Simulation summary

Ba2Pd4AuSn3 (P-4m2), neutral Au vacancy, 40-atom cell
functional: HSE06
density of states within about 0.4 eV of the Fermi energy: 0.451 states/eV per atom

Ba3Nb2S7 (I4/mmm), antimony dopant on a niobium site (Sb_{Nb}), 1/4 substitution
functional: N12
density of states within about 0.4 eV of the Fermi energy: 0.319 states/eV per atom

B2Mg3N6Zn3 (I4mm)
functional: vdW-DF3-opt2
density of states within about 0.4 eV of the Fermi energy: 0.121 states/eV per atom

AuC2SbTi4 (P-6m2)
functional: r2SCAN+SOC
density of states within about 0.4 eV of the Fermi energy: 0.599 states/eV per atom

YHf2Ni9 (C2/m)
functional: HSE06
density of states within about 0.4 eV of the Fermi energy: 0.572 states/eV per atom

AlRhU (P-62m), ruthenium dopant on a rhodium site (Ru_{Rh}) (next to 6 Al and 3 U), 11.1% Ru substitution
functional: HSE06
density of states within about 0.4 eV of the Fermi energy: 0.533 states/eV per atom
spin polarization near the Fermi level: 8.02 %
total magnetic moment per cell: 20.69 μB
maximum spin magnetic moment on a single atom: 1.996 μB

Ge2PV6 (P31m), neutral antisite vanadium on the germanium sublattice, 27 atoms per supercell
functional: PBEsol
density of states within about 0.4 eV of the Fermi energy: 0.793 states/eV per atom

CuMo15N16 (P3m1)
functional: r2SCAN
density of states within about 0.4 eV of the Fermi energy: 0.401 states/eV per atom

AgAlAuY (F-43m), neutral antisite silver on the aluminum sublattice (Ag_{Al}), 32 atoms per supercell
functional: PBEsol
density of states within about 0.4 eV of the Fermi energy: 0.417 states/eV per atom

ZrAuAl2 (P4/mmm), Hg substituting for Al, 1 in 16
functional: HSE06
density of states within about 0.4 eV of the Fermi energy: 0.343 states/eV per atom

AlNi8Zr3 (Cm), neutral zirconium vacancy (V_{Zr}) (next to 3 Al, 12 Ni and 1 Zr), 36 atoms per supercell
functional: r2SCAN+rVV10
density of states within about 0.4 eV of the Fermi energy: 0.750 states/eV per atom

CaPPt (P-3m1), neutral calcium vacancy (V_{Ca}), 54 atoms per supercell
functional: PBEsol
density of states within about 0.4 eV of the Fermi energy: 0.520 states/eV per atom

Ni2Si2Zr (I4/mmm)
functional: vdW-DF
density of states within about 0.4 eV of the Fermi energy: 0.603 states/eV per atom

AgAl5Co2Cu2 (Cm)
functional: r2SCAN
remark: doubtful: the average over energy may be far from the value at the Fermi level itself, and can even change the other way
density of states within about 0.4 eV of the Fermi energy: 0.365 states/eV per atom

PdNi2Si3 (P4mm), Sb substituting for Si (site 1 of 6), 1 in 24
functional: r2SCAN
density of states within about 0.4 eV of the Fermi energy: 0.320 states/eV per atom

Co2MnTi8W (C2/m)
functional: mBEEF
density of states within about 0.4 eV of the Fermi energy: 1.197 states/eV per atom